We ran HSE06 on V_O defect in amorphous InGaZnO₄ generated with a cooling rate of 270 K/ps (168-atom model no. 4, E_F = E_CBM, chemical potential from ½O₂) (remark: a learned potential made the glass; not checked against measurements; corrected for the glass's own relaxation) and found that its ΔE_f(min) + ΔE_m(long-range) for charge state +2 is 3.55 eV.
When V_O in a-Ga-Zn-O (Ga:Zn = 1:5) (150-atom model no. 1, E_F = E_CBM, chemical potential from ½O₂) is calculated with HSE06 (remark: a learned potential made the glass; not checked against measurements), the ΔE_f(min) + ΔE_m(long-range) for charge state +2 is 4.22 eV.